First-principles data

When GaAs (dopant: Zn, doping density: 10^18.3/cm³, growth: 800 °C at anion share 0.94) is calculated with VASP (PBEsol with hybrid band edges), the log10 of the free hole concentration p in cm⁻³ is 18.27, the log₁₀ of the solubility C_sol in cm⁻³ is 20.03 and the supersaturation (μ − μ_sat) is -0.743 eV. We ran our DFT code (PBEsol) on Si: the Si(001) surface with 2 Br and 2 Si added, structure df5ebd and found that its E − E_start is -0.31 eV. We ran r2SCAN+rVV10 on scandium oxide hydroxide (Pnma, No. 62) and found that its energy gain upon hole self-trapping is 0.42 eV and its position of the hole polaron level relative to the valence band edge is 2.10 eV. We ran r2SCAN+rVV10 on Ge1 Ni3 Te2 (P6₃/mmc, No. 194) and found that its enthalpy of formation is -0.26 eV/atom. We ran r²SCAN on Hf1 La1 Mo3 Ta5 (P4/nmm, No. 129) and found that its theoretical density is 13.00 g/cm³, its E_coh is 6.79 eV/atom and its DOS at E_F is 0.935 per eV per atom. We ran r²SCAN on O7 S2 Ti1 (R3, No. 146) and found that its enthalpy of formation is -1.87 eV/atom. When Ba5 Ga2 Ni3 O14 (P-3m1, No. 164) is calculated with r2SCAN+U, the enthalpy of formation is -2.10 eV/atom. When Mg3PtAu2In3 (P-62m) is calculated with r²SCAN, the net spin moment is 0.00 μB per atom. We ran r²SCAN on Sr2MgTeO6 (C2/m) and found that its net spin moment is 0.00 μB per atom. We ran VASP (PBEsol) on B-doped diamond (C) with a dopant concentration of 10^18.5 cm⁻³, annealed at 600 °C after growth at 1000 °C and a hydrogen pressure of 10^−1 bar (remark: hydrogen from H2 or its compound with the anion, whichever gives it the lower chemical potential) and found that its log10 of the free hole concentration p in cm⁻³ is 17.19, its E_A − E_V is 0.253 eV, its log₁₀ of the solubility C_sol in cm⁻³ is 19.13 and its supersaturation (μ − μ_sat) is -0.283 eV. We ran r²SCAN on AgMg2InTe4 (Pc) and found that its calculated band gap is 1.57 eV. When Ba2 Pt1 (P-3m1, No. 164) is calculated with GGA-PBE, the enthalpy of formation is -0.67 eV/atom. When a slab of rhodium on iridium (111) subjected to −2 percent strain is calculated with VASP (RPBE), the min. ΔE_ex with the 2nd layer is -0.06 eV, the energy of adsorbed OH above the scaling-relation value is -0.01 eV and the η_ORR is 1.18 V. When δ-titanium(II) hydride (Fm-3m, No. 225) (nonmagnetic calculation) is calculated with r2SCAN+rVV10, the theoretical density is 3.90 g/cm³, the E_coh is 3.76 eV/atom and the DOS at E_F is 0.651 per eV per atom. When TiH2 (fcc, Fm-3m) is measured, the density is 3.752 g/cm³. When TiH2 (phase not stated) is measured, the cohesive energy is 3.59 eV per atom. We ran GGA-PBE on a (110)-oriented Ga1 Ir1 Li2 surface (F-43m, No. 216) and found that its workfunction is 3.76 eV. We ran r2SCAN hyperfine tensors on the NV defect (q = −1) in 3C-SiC with strain components of +1.2%, +1.2% and 0% and isotopic fractions of 3% carbon-13 and 0.58% silicon-29 and found that its number of nuclear memories per center is 0.493.